First-principles data

cubic hafnium nitride [Fm-3m], O_i diffusion by r²SCAN+rVV10 on rescaled r²SCAN geometries (remark: not checked against measurements) -> Em (3D diffusion, without ZPE) 2.49 eV, Em for 3D diffusion (incl. r2SCAN ZPE) 2.44 eV
cubic tungsten [Im-3m], Cl_i diffusion by RPBE on rescaled r²SCAN geometries (remark: not checked against measurements) -> Em (3D diffusion, without ZPE) 0.18 eV, Em for 3D diffusion (incl. r2SCAN ZPE) 0.16 eV
cubic ruthenium aluminide [Pm-3m], B_i diffusion by r²SCAN+rVV10 on rescaled r²SCAN geometries (remark: not checked against measurements) -> Em (3D diffusion, without ZPE) 1.41 eV, Em for 3D diffusion (incl. r2SCAN ZPE) 1.37 eV
IrO2 [P42/mnm], H migration by the interstitial mechanism by r²SCAN+rVV10 on rescaled r²SCAN geometries (remark: not checked against measurements) -> Em (3D diffusion, without ZPE) 1.79 eV, Em for 3D diffusion (incl. r2SCAN ZPE) 1.71 eV
cubic trinickel aluminide [Pm-3m], O_i diffusion by RPBE on rescaled r²SCAN geometries (remark: not checked against measurements; run without spin, though r2SCAN would give the crystal moments) -> Em (3D diffusion, without ZPE) 0.71 eV, Em for 3D diffusion (incl. r2SCAN ZPE) 0.71 eV
cubic iridium [Fm-3m], O_i diffusion by r²SCAN (remark: this method missed its lab check on diffusivities) -> Em (3D diffusion, without ZPE) 2.54 eV, 3D migration energy barrier Em with zero-point correction 2.49 eV
cubic platinum dialuminide [Fm-3m], H_i diffusion by RPBE on rescaled r²SCAN geometries (remark: not checked against measurements) -> Em (3D diffusion, without ZPE) 0.25 eV
cubic cobalt aluminide [Pm-3m], S_i diffusion by PBEsol on rescaled r²SCAN geometries (remark: not checked against measurements; run without spin, though r2SCAN would give the crystal moments; the small cell strains the interstitial, raising its energy; the small cell strains the saddle, raising its energy) -> Em (3D diffusion, without ZPE) 0.60 eV, Em for 3D diffusion (incl. r2SCAN ZPE) 0.58 eV
hexagonal pentatitanium trisilicide [P63/mcm], O_i diffusion by r²SCAN (remark: not checked against measurements) -> Em (3D diffusion, without ZPE) 4.80 eV, 3D migration energy barrier Em with zero-point correction 4.79 eV
Mo2C [Pbcn], H migration by the interstitial mechanism by r²SCAN+rVV10 on rescaled r²SCAN geometries (remark: not checked against measurements) -> Em (3D diffusion, without ZPE) 1.07 eV, Em for 3D diffusion (incl. r2SCAN ZPE) 1.13 eV
cubic titanium nitride [Fm-3m], He_i diffusion by RPBE on rescaled r²SCAN geometries (remark: not checked against measurements) -> Em (3D diffusion, without ZPE) 0.70 eV, Em for 3D diffusion (incl. r2SCAN ZPE) 0.67 eV
tetragonal copper dialuminide [I4/mcm], H_i diffusion by r²SCAN+rVV10 on rescaled r²SCAN geometries (remark: not checked against measurements; in at least one functional the barrier is too small to resolve) -> Em (3D diffusion, without ZPE) 0.56 eV, Em for 3D diffusion (incl. r2SCAN ZPE) 0.48 eV
TiSi2 [Cmcm], H migration by the interstitial mechanism by PBEsol on rescaled r²SCAN geometries (remark: not checked against measurements) -> Em (3D diffusion, without ZPE) 0.85 eV, Em for 3D diffusion (incl. r2SCAN ZPE) 0.83 eV
cubic ruthenium monosilicide [Pm-3m], S_i diffusion by RPBE on rescaled r²SCAN geometries (remark: not checked against measurements; the small cell strains the interstitial, raising its energy; the small cell strains the saddle, raising its energy) -> Em (3D diffusion, without ZPE) 0.98 eV, Em for 3D diffusion (incl. r2SCAN ZPE) 0.97 eV
cubic niobium [Im-3m], H_i diffusion by r²SCAN (remark: this method missed its lab check on activation energies) -> Em (3D diffusion, without ZPE) 0.15 eV, 3D migration energy barrier Em with zero-point correction 0.11 eV
cubic cobalt [Fm-3m], B_i diffusion, FM by r²SCAN on rescaled RPBE geometries (remark: the same calculation in RPBE missed its lab check on diffusivities; this functional tends to overestimate metals' moments) -> Em (3D diffusion, without ZPE) 1.30 eV, 3D diffusion barrier with RPBE zero-point correction 1.27 eV
NbAl3 [I4/mmm], F migration by the interstitial mechanism by r²SCAN (remark: not checked against measurements; a lower path may have been missed; the barrier differs much at the rougher settings that chose the path) -> Em (3D diffusion, without ZPE) 1.19 eV, 3D migration energy barrier Em with zero-point correction 1.19 eV
tetragonal intermetallic Ru2Al3 [I4/mmm], Cl_i diffusion by r²SCAN+rVV10 on rescaled r²SCAN geometries (remark: not checked against measurements; reaching this path from the most stable site may cost more) -> Em (3D diffusion, without ZPE) 2.95 eV, Em for 3D diffusion (incl. r2SCAN ZPE) 2.94 eV
Ni2Al3 [P-3m1], C migration by the interstitial mechanism by PBEsol on rescaled r²SCAN geometries (remark: not checked against measurements) -> Em (3D diffusion, without ZPE) 0.83 eV, Em for 3D diffusion (incl. r2SCAN ZPE) 0.80 eV
Ru [P63/mmc], P migration by the interstitial mechanism by RPBE on rescaled r²SCAN geometries (remark: not checked against measurements; the small cell strains the interstitial, raising its energy; the small cell strains the saddle, raising its energy) -> Em (3D diffusion, without ZPE) 0.97 eV, Em for 3D diffusion (incl. r2SCAN ZPE) 0.95 eV
cubic copper [Fm-3m], H_i diffusion by PBEsol on rescaled r²SCAN geometries (remark: the same calculation in r2SCAN missed its lab check on activation energies) -> Em (3D diffusion, without ZPE) 0.41 eV, Em for 3D diffusion (incl. r2SCAN ZPE) 0.45 eV
AuAl2 [Fm-3m], H migration by the interstitial mechanism by r²SCAN+rVV10 on rescaled r²SCAN geometries (remark: not checked against measurements) -> Em (3D diffusion, without ZPE) 0.10 eV, Em for 3D diffusion (incl. r2SCAN ZPE) 0.04 eV
cubic nickel monoaluminide [Pm-3m], S_i diffusion by RPBE on rescaled r²SCAN geometries (remark: not checked against measurements; the small cell strains the saddle, raising its energy) -> Em (3D diffusion, without ZPE) 0.37 eV, Em for 3D diffusion (incl. r2SCAN ZPE) 0.36 eV
hexagonal tungsten carbide [P-6m2], O_i diffusion by RPBE on rescaled r²SCAN geometries (remark: not checked against measurements; a lower path may have been missed) -> Em (3D diffusion, without ZPE) 2.76 eV, Em for 3D diffusion (incl. r2SCAN ZPE) 2.71 eV